DFT results

[HSE] EuAgAl3 (space group I4mm): cell volume per atom = 21.4 Å³/atom
[DD-r²SCANH] spinel nickel orthogermanate, at a pressure of 7.5 GPa: magnetic moment per atom = 0.57 Bohr magnetons per atom
[PET-OMat-S (machine-learned potential)] Al4 As4 B1 Sb1 (space group #119): minimum optical phonon frequency ω_min at the Γ point (imaginary modes negative) = 55.49 cm⁻¹
[r²SCAN] C4 Hf1 Si3 (space group #38): incompressibility = 195 GPa
[r²SCAN+D3(BJ)] Hf1 S1 Te7 Zr3 (space group #156), +0.8% (0001) biaxial strain: cell length a = 3.969 Å, unit-cell parameter c = 26.49 Å, crystallographic density D_x = 6.329 g/cm^3, average nearest-neighbor distance = 2.846 Å, shortest Hf–X distance (X in the first shell) = 2.878 Å, maximum first-shell bond length around hafnium = 2.879 Å
[evGW0@PBEsol] Bi2 O6 Sr1 (space group #162), uniaxially strained by +3% along [11-20], zero transverse strain: theoretical bandgap = 2.56 eV [experiment: unstrained Bi2 O6 Sr1 (P-31m): optical gap = 2.0 eV (diffuse reflectance)]
[rSCAN] B1 Li1 Se2 (space group #122), -0.5% uniaxial deformation along [001]: electron effective mass = 0.41 m0
[GGA-PBEsol] Ir1 Li2 Mg1 (space group #216) (remark: doubtful): average v_F = 6.097 10⁵ m/s
[PBEsol+DMFT] Au2 V1 (space group #63), +3.6% (010) biaxial strain: maximum dynamically screened moment of a d shell in the paramagnetic state = 2.544 μ_B, largest unscreened (instantaneous) d-shell local moment = 2.930 μ_B
[r²SCAN] 2H-YCuO2, +1.2% (10-10) biaxial strain: theoretical lowest direct bandgap = 3.029 eV
[OFR2] ordered In0.875Al0.125P (space group #25) (remark: doubtful: the cells may differ in a second way, such as a distortion that only some of them made, so their differences needn't come from the stated change): DOS within ~0.4 eV of E_F = 0.327 states/eV per atom
[r²SCAN] Au2 Bi2 In1 (space group #194), at a pressure of 8 GPa: DOS within ~0.2 eV of E_F = 0.312 states/eV per atom
[SevenNet-l3i5 (machine-learned potential)] Mo1 Ni1 Ru1 W1 (space group #25) (remark: without LO-TO splitting): highest Γ-point phonon frequency = 229 cm⁻¹
[r²SCANh] Al4 As3 Ga2 Sb3 (space group #156): cell volume per atom = 25.7 Å³/atom
[DFT-LDA] Ag2 Cu1 In2 Ni1 (space group #156) (remark: doubtful: it includes the strain energy of another functional's geometry): heat of formation = 0.07 eV/atom
[r²SCAN-L] C6H9N3S2 (space group #4), -1.2% (001) biaxial strain: electron effective mass = 2.89 m0